Relaxed structures from a DFT study of Cl on C's site next to Ga on Si's site in SiC (P63mc)

They can include metastable forms and reference structures, such as a clean host or a free molecule. Learned potentials proposed many of the starting structures, and made any amorphous part.

A periodic cell (C199ClGaSi199, charge +2), relaxed in HSE06:
400
Lattice="15.3638 0 0 -7.6819 13.3055 0 0 0 20.1123" pbc="T T T"
C 1.65 2.725 1.837
C 13.713 2.725 1.837
Cl 7.682 13.244 1.808
C 3.1 0.006 1.881
C 6.158 0.006 1.881
C 9.205 0.006 1.881
C 12.263 0.006 1.881
C 4.631 2.663 1.884
C 7.682 2.665 1.884
C 10.733 2.663 1.884
C 0 5.318 1.885
C 3.097 5.348 1.878
C 6.151 5.326 1.882
C 9.212 5.326 1.882
C 12.266 5.348 1.877
C -1.537 7.982 1.885
C 1.536 7.982 1.885
C 4.611 7.976 1.88
C 7.682 7.989 1.885
C 10.753 7.976 1.88
C -6.132 10.619 1.881
C -3.068 10.643 1.886
C 0 10.645 1.884
C 3.067 10.643 1.886
C 6.132 10.619 1.881
Si 3.098 1.802 2.526
Si 6.157 1.782 2.518
Si 9.206 1.782 2.518
Si 12.265 1.802 2.527
Si 4.619 4.441 2.515
Si 7.682 4.437 2.515
Si 10.744 4.441 2.515
Si -1.578 4.472 2.504
Si 1.578 4.472 2.504
Si -3.075 7.101 2.516
Si 0 7.094 2.516
Si 3.074 7.101 2.516
Si 6.146 7.092 2.517
Si 9.217 7.092 2.517
Si -4.578 9.717 2.52
Si 4.577 9.717 2.52
Si 7.681 9.74 2.538
Si -1.528 9.751 2.517
Si 1.527 9.751 2.517
Si -3.022 12.414 2.52
Si 0 12.416 2.518
Si 3.021 12.414 2.52
Si -5.847 12.249 2.637
Si 5.846 12.249 2.637
Ga 0 2.158 2.654
C 3.073 1.776 4.416
C 6.147 1.774 4.408
C 9.216 1.774 4.408
C 12.29 1.776 4.416
C -1.54 4.43 4.403
C 1.539 4.43 4.403
C 4.61 4.436 4.406
C 7.682 4.436 4.406
C 10.753 4.436 4.406
C -3.073 7.095 4.406
C 0 7.094 4.406
C 3.072 7.095 4.406
C 6.145 7.096 4.407
C 9.218 7.096 4.407
C -4.607 9.752 4.409
C -1.536 9.755 4.407
C 1.535 9.755 4.407
C 4.606 9.753 4.409
C 7.682 9.757 4.419
C -6.13 12.407 4.43
C -3.068 12.418 4.408
C 0 12.417 4.407
C 3.067 12.418 4.408
C 6.129 12.407 4.43
C 0 1.777 4.547
Si 6.153 0.004 5.036
Si 9.21 0.004 5.036
Si 4.616 2.666 5.036
Si 7.682 2.664 5.033
Si 10.748 2.666 5.036
Si 0 5.32 5.028
Si 3.074 5.32 5.033
Si 6.146 5.32 5.032
Si 9.217 5.32 5.032
Si 12.289 5.32 5.033
Si -1.535 7.98 5.032
Si 1.535 7.98 5.032
Si 4.606 7.973 5.037
Si 7.682 7.971 5.038
Si 10.757 7.973 5.037
Si -3.066 10.64 5.037
Si 0 10.643 5.033
Si 3.065 10.64 5.037
Si 0 0.008 5.054
Si 3.099 0.016 5.058
Si 12.264 0.016 5.058
Si 1.549 2.667 5.078
Si 13.814 2.667 5.078
Si 6.141 10.615 5.062
Si 9.222 10.615 5.062
C 3.075 0 6.926
C 6.146 0 6.917
C 9.217 0 6.917
C 12.288 0 6.926
C 1.548 2.667 6.947
C 4.611 2.662 6.919
C 7.682 2.662 6.916
C 10.752 2.662 6.919
C 13.815 2.667 6.947
C 0 5.319 6.913
C 3.074 5.322 6.917
C 6.145 5.322 6.915
C 9.218 5.322 6.915
C 12.289 5.322 6.917
C -4.609 7.982 6.917
C -1.536 7.982 6.914
C 1.536 7.982 6.914
C 4.609 7.982 6.917
C 7.682 7.982 6.918
C -3.072 10.643 6.916
C 0 10.644 6.914
C 3.072 10.643 6.916
C 6.144 10.64 6.929
C 9.219 10.64 6.929
C 7.682 13.29 6.925
Si 7.682 0.889 7.548
Si 6.147 3.549 7.548
Si 9.216 3.549 7.548
Si -1.537 6.208 7.545
Si 1.536 6.208 7.545
Si 4.609 6.207 7.547
Si 7.682 6.206 7.548
Si 10.754 6.207 7.547
Si -3.071 8.867 7.547
Si 0 8.869 7.545
Si 3.07 8.867 7.547
Si -1.535 11.531 7.547
Si 1.534 11.531 7.547
Si 1.538 0.888 7.558
Si 4.615 0.891 7.553
Si 10.748 0.891 7.554
Si 13.825 0.888 7.558
Si 0 3.552 7.559
Si 3.081 3.553 7.562
Si 12.282 3.553 7.562
Si 6.144 8.862 7.554
Si 9.219 8.862 7.554
Si -4.604 11.528 7.554
Si 4.603 11.529 7.554
Si 7.682 11.523 7.562
C 1.535 0.885 9.442
C 4.609 0.888 9.44
C 7.682 0.888 9.436
C 10.754 0.888 9.44
C 13.828 0.885 9.442
C 0 3.55 9.444
C 6.146 3.549 9.437
C 9.217 3.549 9.437
C 3.077 3.55 9.446
C 12.286 3.55 9.446
C -1.537 6.209 9.435
C 1.536 6.209 9.435
C 4.609 6.209 9.436
C 7.682 6.209 9.436
C 10.754 6.209 9.436
C -3.073 8.87 9.435
C 0 8.87 9.434
C 3.072 8.87 9.435
C 6.145 8.869 9.44
C 9.218 8.869 9.44
C -4.609 11.531 9.439
C -1.536 11.532 9.435
C 1.536 11.532 9.435
C 4.608 11.531 9.439
C 7.682 11.528 9.445
Si 3.074 -0.001 10.061
Si 6.147 0 10.058
Si 9.216 0 10.058
Si 12.289 -0.001 10.061
Si -1.538 2.663 10.061
Si 1.537 2.663 10.061
Si 4.612 2.663 10.062
Si 7.682 2.662 10.058
Si 10.751 2.663 10.062
Si -3.074 5.325 10.06
Si 0 5.325 10.058
Si 3.073 5.325 10.06
Si 6.145 5.322 10.058
Si 9.218 5.322 10.058
Si -4.608 7.982 10.058
Si -1.536 7.983 10.056
Si 1.535 7.983 10.056
Si 4.607 7.982 10.058
Si 7.682 7.981 10.06
Si -6.144 10.642 10.062
Si -3.071 10.643 10.057
Si 0 10.644 10.056
Si 3.07 10.643 10.057
Si 6.143 10.642 10.062
Si -7.682 13.304 10.063
C 0 0 11.947
C 3.073 0 11.945
C 6.146 0 11.942
C 9.217 0 11.942
C 12.29 0 11.945
C -1.537 2.662 11.945
C 1.536 2.662 11.945
C 4.611 2.662 11.944
C 7.682 2.662 11.942
C 10.752 2.662 11.944
C -3.074 5.324 11.943
C 0 5.325 11.942
C 3.073 5.324 11.943
C 6.145 5.323 11.942
C 9.218 5.323 11.942
C -4.609 7.983 11.942
C -1.536 7.984 11.941
C 1.536 7.984 11.941
C 4.608 7.983 11.942
C 7.682 7.983 11.943
C -6.145 10.645 11.946
C -3.072 10.644 11.941
C 0 10.645 11.941
C 3.071 10.644 11.941
C 6.144 10.645 11.946
Si 0 1.775 12.569
Si 3.075 1.776 12.567
Si 6.147 1.774 12.569
Si 9.216 1.774 12.569
Si 12.288 1.776 12.567
Si -1.537 4.439 12.566
Si 1.536 4.439 12.566
Si 4.609 4.437 12.569
Si 7.682 4.436 12.569
Si 10.754 4.437 12.569
Si -3.072 7.098 12.569
Si 0 7.098 12.569
Si 3.071 7.098 12.569
Si 6.145 7.096 12.569
Si 9.219 7.096 12.569
Si -4.606 9.756 12.566
Si -1.535 9.757 12.568
Si 1.535 9.757 12.568
Si 4.605 9.756 12.566
Si 7.682 9.756 12.567
Si -6.146 12.419 12.569
Si -3.07 12.418 12.566
Si 0 12.418 12.568
Si 3.069 12.418 12.566
Si 6.145 12.419 12.569
C 0 1.775 14.466
C 3.074 1.776 14.459
C 6.147 1.774 14.46
C 9.216 1.774 14.46
C 12.289 1.776 14.459
C -1.537 4.441 14.457
C 1.536 4.441 14.457
C 4.609 4.437 14.461
C 7.682 4.436 14.461
C 10.754 4.437 14.461
C -3.072 7.099 14.46
C 0 7.099 14.461
C 3.072 7.099 14.46
C 6.145 7.098 14.461
C 9.218 7.098 14.461
C -4.605 9.757 14.457
C -1.535 9.758 14.461
C 1.535 9.758 14.461
C 4.605 9.757 14.457
C 7.682 9.757 14.459
C -6.146 12.42 14.467
C -3.069 12.417 14.458
C 0 12.418 14.461
C 3.069 12.417 14.458
C 6.145 12.42 14.467
Si 0 0.002 15.074
Si 3.081 0.001 15.065
Si 6.148 0.001 15.078
Si 9.215 0.001 15.078
Si 12.282 0.001 15.066
Si -1.541 2.67 15.066
Si 1.54 2.67 15.066
Si 4.613 2.663 15.075
Si 7.682 2.663 15.079
Si 10.75 2.663 15.075
Si -3.074 5.327 15.076
Si 0 5.327 15.077
Si 3.074 5.327 15.076
Si 6.146 5.323 15.079
Si 9.217 5.323 15.079
Si -4.608 7.983 15.077
Si -1.536 7.985 15.08
Si 1.535 7.985 15.08
Si 4.607 7.983 15.077
Si 7.682 7.982 15.077
Si -6.14 10.639 15.064
Si -3.069 10.644 15.076
Si 0 10.645 15.08
Si 3.069 10.644 15.076
Si 6.14 10.639 15.065
C 0 0.002 17.004
C 6.148 0 16.967
C 9.215 0 16.967
C -1.542 2.677 16.954
C 1.541 2.677 16.954
C 4.613 2.663 16.963
C 7.681 2.663 16.967
C 10.75 2.663 16.963
C -3.075 5.329 16.962
C 0 5.326 16.966
C 3.074 5.329 16.962
C 6.146 5.324 16.966
C 9.217 5.324 16.966
C -4.608 7.985 16.966
C -1.536 7.985 16.968
C 1.535 7.985 16.968
C 4.607 7.985 16.966
C 7.682 7.984 16.967
C -6.135 10.636 16.953
C -3.07 10.644 16.966
C 0 10.645 16.968
C 3.07 10.644 16.966
C 6.135 10.636 16.954
C -4.595 13.304 16.955
C 4.595 13.304 16.955
Si 1.58 0.915 17.54
Si 13.783 0.915 17.54
Si 7.682 11.482 17.536
Si 4.62 0.893 17.589
Si 7.682 0.891 17.592
Si 10.743 0.893 17.589
Si 0 3.557 17.587
Si 3.086 3.561 17.583
Si 6.148 3.552 17.593
Si 9.215 3.552 17.593
Si 12.277 3.561 17.583
Si -1.538 6.212 17.593
Si 1.537 6.212 17.593
Si 4.611 6.211 17.59
Si 7.682 6.209 17.593
Si 10.752 6.211 17.59
Si -3.071 8.869 17.593
Si 0 8.871 17.595
Si 3.07 8.869 17.593
Si 6.142 8.862 17.588
Si 9.221 8.862 17.588
Si -4.602 11.529 17.582
Si -1.534 11.532 17.593
Si 1.533 11.532 17.593
Si 4.601 11.529 17.582
C 7.681 11.499 19.447
C 1.566 0.906 19.454
C 4.611 0.89 19.488
C 7.682 0.891 19.486
C 10.752 0.89 19.488
C 13.796 0.906 19.454
C 0 3.55 19.484
C 3.086 3.558 19.469
C 6.148 3.552 19.486
C 9.215 3.551 19.486
C 12.277 3.558 19.469
C -1.538 6.21 19.488
C 1.537 6.21 19.488
C 4.614 6.214 19.483
C 7.682 6.214 19.488
C 10.749 6.214 19.483
C -3.073 8.871 19.488
C 0 8.871 19.489
C 3.072 8.871 19.488
C 6.145 8.873 19.487
C 9.218 8.873 19.487
C -4.605 11.531 19.483
C -1.535 11.533 19.489
C 1.535 11.533 19.489
C 4.604 11.531 19.483
Si 0 0.005 19.594
Si 6.152 0.002 20.105
Si 9.211 0.002 20.105
Si -1.553 2.696 20.097
Si 1.553 2.696 20.097
Si 4.615 2.669 20.108
Si 7.681 2.666 20.109
Si 10.748 2.669 20.108
Si 0 5.328 20.109
Si 3.08 5.331 20.102
Si 6.147 5.325 20.107
Si 9.216 5.325 20.107
Si 12.283 5.331 20.102
Si -4.606 7.981 20.104
Si -1.535 7.983 20.109
Si 1.534 7.983 20.109
Si 4.606 7.981 20.104
Si 7.682 7.983 20.108
Si -6.125 10.636 20.09
Si -3.062 10.64 20.106
Si 0 10.643 20.109
Si 3.062 10.64 20.106
Si 6.124 10.636 20.09
Si -4.591 13.297 20.092
Si 4.59 13.297 20.092

A periodic cell (C199ClGaSi199, charge +1, net moment 1 μB), relaxed in HSE06:
400
Lattice="15.3638 0 0 -7.6819 13.3055 0 0 0 20.1123" pbc="T T T"
C 1.648 2.727 1.832
C 13.716 2.727 1.832
C 7.682 13.175 1.833
C 3.073 0.003 1.886
C 6.147 0 1.884
C 9.217 0 1.884
C 12.29 0.003 1.886
C 4.633 2.665 1.881
C 7.682 2.663 1.881
C 10.731 2.665 1.881
C 0 5.322 1.892
C 3.088 5.342 1.881
C 6.149 5.324 1.881
C 9.214 5.324 1.881
C 12.276 5.342 1.881
C -1.537 7.986 1.885
C 1.537 7.986 1.885
C 4.611 7.983 1.881
C 7.682 7.977 1.877
C 10.753 7.983 1.881
C -3.073 10.644 1.886
C 0 10.645 1.884
C 3.073 10.644 1.886
C 6.137 10.622 1.88
C 9.227 10.622 1.88
Ga 0 1.772 2.129
Si 3.097 1.787 2.485
Si 6.156 1.774 2.506
Si 9.208 1.774 2.506
Si 12.267 1.787 2.485
Si 4.618 4.441 2.505
Si 7.682 4.436 2.509
Si 10.746 4.441 2.505
Si -1.56 4.452 2.486
Si 1.56 4.452 2.486
Si -3.079 7.107 2.506
Si 0 7.101 2.51
Si 3.079 7.107 2.506
Si 6.147 7.097 2.509
Si 9.217 7.097 2.509
Si -4.606 9.749 2.512
Si 4.606 9.749 2.512
Si 7.682 9.745 2.504
Si -1.536 9.76 2.512
Si 1.536 9.76 2.512
Si -6.141 12.393 2.49
Si -3.071 12.418 2.511
Si 0 12.417 2.511
Si 3.071 12.418 2.511
Si 6.141 12.393 2.49
C 3.099 1.776 4.401
C 6.157 1.77 4.403
C 9.207 1.77 4.403
C 12.264 1.776 4.401
C 4.615 4.439 4.405
C 7.682 4.434 4.404
C 10.749 4.439 4.405
C -1.551 4.468 4.401
C 1.551 4.469 4.401
C -3.075 7.11 4.403
C 0 7.101 4.406
C 3.075 7.11 4.403
C 6.144 7.094 4.404
C 9.219 7.094 4.404
C -4.601 9.744 4.406
C 4.601 9.744 4.406
C 7.682 9.738 4.397
C -1.535 9.761 4.405
C 1.535 9.76 4.405
C -6.102 12.392 4.387
C -3.07 12.42 4.406
C 0 12.418 4.405
C 3.07 12.42 4.406
C 6.102 12.392 4.387
Cl 0 1.768 4.492
Si 4.654 2.67 5.032
Si 7.682 2.664 5.029
Si 10.71 2.67 5.032
Si 0 5.344 5.038
Si 6.153 5.327 5.029
Si 9.211 5.327 5.029
Si 3.105 5.362 5.032
Si 12.259 5.362 5.032
Si -1.537 7.992 5.028
Si 1.537 7.992 5.028
Si 4.612 7.984 5.029
Si 7.682 7.974 5.027
Si 10.752 7.984 5.029
Si -3.073 10.642 5.028
Si 0 10.646 5.028
Si 3.073 10.642 5.028
Si 6.142 10.608 5.04
Si 9.222 10.608 5.04
Si -4.598 13.296 5.035
Si -1.532 13.301 5.029
Si 1.532 13.301 5.029
Si 4.598 13.296 5.035
Si 1.828 2.837 5.149
Si 13.536 2.837 5.149
Si 7.682 12.733 5.236
C 3.074 -0.001 6.915
C 6.146 0.001 6.914
C 9.217 0.001 6.914
C 12.29 -0.001 6.915
C 1.555 2.676 6.945
C 4.616 2.664 6.918
C 7.682 2.661 6.914
C 10.747 2.664 6.918
C 13.808 2.676 6.945
C 0 5.328 6.915
C 3.079 5.328 6.918
C 6.147 5.323 6.916
C 9.217 5.323 6.916
C 12.285 5.328 6.918
C -4.608 7.98 6.915
C -1.537 7.986 6.913
C 1.537 7.986 6.913
C 4.608 7.98 6.915
C 7.682 7.982 6.916
C -6.131 10.629 6.928
C -3.07 10.645 6.913
C 0 10.646 6.913
C 3.07 10.645 6.913
C 6.131 10.629 6.928
C 0 0.001 6.974
Si 4.615 0.886 7.549
Si 7.682 0.887 7.546
Si 10.748 0.886 7.549
Si -1.541 6.219 7.549
Si 1.541 6.219 7.549
Si 7.682 6.211 7.547
Si -3.075 8.872 7.545
Si 0 8.874 7.545
Si 3.075 8.872 7.545
Si -1.535 11.531 7.544
Si 1.535 11.531 7.544
Si 1.549 0.88 7.56
Si 13.815 0.88 7.56
Si 0 3.57 7.558
Si 3.108 3.57 7.581
Si 6.154 3.552 7.55
Si 9.21 3.552 7.55
Si 12.256 3.57 7.581
Si 4.617 6.215 7.55
Si 10.747 6.215 7.55
Si 6.141 8.862 7.553
Si 9.222 8.862 7.553
Si -4.604 11.522 7.551
Si 4.604 11.522 7.551
Si 7.682 11.493 7.559
C 1.539 0.889 9.44
C 4.61 0.888 9.436
C 7.682 0.888 9.435
C 10.754 0.888 9.436
C 13.825 0.889 9.44
C 0 3.548 9.436
C 6.147 3.549 9.438
C 9.217 3.549 9.438
C -1.537 6.21 9.436
C 1.537 6.21 9.436
C 4.61 6.21 9.438
C 7.682 6.208 9.437
C 10.754 6.21 9.438
C -3.073 8.871 9.435
C 0 8.871 9.434
C 3.073 8.871 9.435
C 6.146 8.866 9.441
C 9.218 8.866 9.441
C -4.609 11.532 9.439
C -1.536 11.532 9.434
C 1.536 11.532 9.434
C 4.609 11.532 9.439
C 7.682 11.52 9.449
C 3.078 3.552 9.452
C 12.285 3.552 9.452
Si 1.538 2.661 10.065
Si 4.616 2.659 10.067
Si 7.682 2.66 10.06
Si 10.747 2.659 10.067
Si 13.826 2.661 10.065
Si -3.075 5.33 10.067
Si 0 5.327 10.061
Si 3.075 5.33 10.067
Si 6.147 5.323 10.061
Si 9.217 5.323 10.061
Si -4.609 7.984 10.061
Si -1.537 7.987 10.059
Si 1.536 7.987 10.059
Si 4.609 7.984 10.061
Si 7.682 7.981 10.063
Si -6.144 10.639 10.065
Si -3.072 10.645 10.059
Si 0 10.645 10.058
Si 3.071 10.645 10.059
Si 6.144 10.639 10.065
Si -4.605 13.304 10.063
Si -1.535 13.304 10.059
Si 1.535 13.304 10.059
Si 4.605 13.304 10.063
Si 7.682 13.299 10.059
C 0 0 11.942
C 3.073 0 11.944
C 6.146 0 11.942
C 9.218 0 11.942
C 12.29 0 11.944
C -1.536 2.662 11.944
C 1.536 2.662 11.944
C 4.61 2.661 11.946
C 7.682 2.661 11.943
C 10.753 2.661 11.946
C -3.073 5.324 11.946
C 0 5.323 11.942
C 3.073 5.324 11.946
C 6.146 5.322 11.943
C 9.218 5.322 11.943
C -4.608 7.983 11.943
C -1.536 7.984 11.942
C 1.536 7.984 11.942
C 4.608 7.983 11.943
C 7.682 7.982 11.945
C -6.144 10.643 11.946
C -3.072 10.644 11.942
C 0 10.645 11.942
C 3.072 10.644 11.942
C 6.143 10.643 11.946
Si 0 1.773 12.573
Si 3.074 1.773 12.573
Si 6.147 1.773 12.573
Si 9.216 1.773 12.573
Si 12.29 1.773 12.573
Si -1.536 4.437 12.573
Si 1.536 4.437 12.573
Si 4.61 4.436 12.573
Si 7.682 4.435 12.572
Si 10.753 4.436 12.573
Si -3.072 7.099 12.573
Si 0 7.098 12.572
Si 3.072 7.099 12.573
Si 6.145 7.097 12.573
Si 9.219 7.097 12.573
Si -4.607 9.757 12.573
Si -1.536 9.758 12.572
Si 1.536 9.758 12.572
Si 4.607 9.757 12.573
Si 7.682 9.757 12.573
Si -6.145 12.417 12.572
Si -3.072 12.418 12.573
Si 0 12.418 12.572
Si 3.071 12.418 12.573
Si 6.145 12.417 12.572
C 0 1.774 14.462
C 3.073 1.774 14.462
C 6.147 1.773 14.461
C 9.217 1.773 14.461
C 12.291 1.774 14.462
C -1.536 4.436 14.462
C 1.536 4.436 14.462
C 4.609 4.436 14.461
C 7.682 4.435 14.461
C 10.755 4.436 14.461
C -3.072 7.098 14.461
C 0 7.097 14.462
C 3.072 7.098 14.461
C 6.145 7.097 14.462
C 9.219 7.097 14.462
C -4.607 9.757 14.461
C -1.536 9.758 14.463
C 1.536 9.758 14.463
C 4.607 9.757 14.461
C 7.682 9.757 14.461
C -6.145 12.419 14.461
C -3.072 12.418 14.462
C 0 12.418 14.462
C 3.072 12.418 14.462
C 6.145 12.419 14.461
Si 0 -0.001 15.082
Si 3.073 0 15.082
Si 6.146 -0.001 15.083
Si 9.218 -0.001 15.083
Si 12.29 0 15.082
Si -1.537 2.662 15.082
Si 1.537 2.662 15.082
Si 4.611 2.66 15.079
Si 7.682 2.661 15.082
Si 10.752 2.66 15.079
Si -3.073 5.325 15.079
Si 0 5.324 15.083
Si 3.073 5.325 15.079
Si 6.146 5.323 15.081
Si 9.218 5.323 15.081
Si -4.608 7.984 15.082
Si -1.536 7.984 15.084
Si 1.536 7.984 15.084
Si 4.608 7.984 15.082
Si 7.682 7.983 15.081
Si -6.144 10.643 15.079
Si -3.072 10.644 15.083
Si 0 10.645 15.084
Si 3.072 10.644 15.083
Si 6.143 10.643 15.079
C 3.074 0 16.968
C 6.146 0 16.969
C 9.218 0 16.969
C 12.29 0 16.968
C -1.539 2.663 16.967
C 1.538 2.663 16.967
C 4.613 2.66 16.961
C 7.682 2.66 16.966
C 10.75 2.66 16.961
C -3.074 5.327 16.962
C 0 5.324 16.968
C 3.073 5.327 16.962
C 6.146 5.323 16.966
C 9.218 5.323 16.966
C -4.608 7.984 16.967
C -1.536 7.984 16.97
C 1.536 7.984 16.97
C 4.608 7.984 16.967
C 7.682 7.983 16.966
C -6.142 10.642 16.961
C -3.072 10.645 16.969
C 0 10.645 16.97
C 3.072 10.645 16.969
C 6.142 10.642 16.961
C -7.682 13.303 16.967
Si 1.537 0.886 17.592
Si 4.61 0.888 17.594
Si 7.682 0.887 17.596
Si 10.754 0.888 17.594
Si 13.826 0.886 17.592
Si 6.147 3.549 17.592
Si 9.216 3.549 17.592
Si 0 3.55 17.592
Si 3.082 3.554 17.58
Si 12.281 3.554 17.58
Si -1.537 6.21 17.595
Si 1.537 6.21 17.595
Si 4.611 6.211 17.592
Si 7.682 6.209 17.592
Si 10.753 6.211 17.592
Si -3.073 8.871 17.596
Si 0 8.871 17.597
Si 3.073 8.871 17.596
Si 6.145 8.869 17.592
Si 9.219 8.869 17.592
Si -4.609 11.531 17.595
Si -1.536 11.532 17.597
Si 1.536 11.532 17.597
Si 4.609 11.531 17.595
Si 7.682 11.521 17.58
C 1.536 0.888 19.487
C 4.61 0.889 19.487
C 7.682 0.888 19.489
C 10.753 0.889 19.487
C 13.828 0.888 19.487
C 0 3.549 19.487
C 3.096 3.562 19.462
C 6.15 3.55 19.484
C 9.213 3.55 19.484
C 12.267 3.562 19.462
C -1.538 6.21 19.49
C 1.537 6.21 19.49
C 4.613 6.213 19.484
C 7.682 6.209 19.484
C 10.75 6.213 19.484
C -3.073 8.871 19.489
C 0 8.871 19.49
C 3.073 8.871 19.489
C 6.145 8.865 19.483
C 9.219 8.865 19.483
C -4.61 11.531 19.489
C -1.537 11.532 19.49
C 1.537 11.532 19.49
C 4.61 11.531 19.489
C 7.682 11.504 19.461
Si 3.074 0.001 20.105
Si 6.146 0 20.108
Si 9.218 0 20.108
Si 12.29 0.001 20.105
Si 1.572 2.682 20.071
Si 4.619 2.665 20.101
Si 7.682 2.662 20.105
Si 10.744 2.665 20.101
Si 13.792 2.682 20.071
Si 0 5.323 20.107
Si 3.081 5.33 20.101
Si 6.148 5.324 20.104
Si 9.216 5.324 20.104
Si 12.283 5.33 20.101
Si -4.611 7.984 20.106
Si -1.537 7.985 20.108
Si 1.537 7.985 20.108
Si 4.61 7.984 20.106
Si 7.682 7.98 20.103
Si -3.073 10.645 20.109
Si 0 10.645 20.109
Si 3.073 10.645 20.109
Si 6.144 10.634 20.103
Si 9.22 10.634 20.103
Si 7.682 13.263 20.073
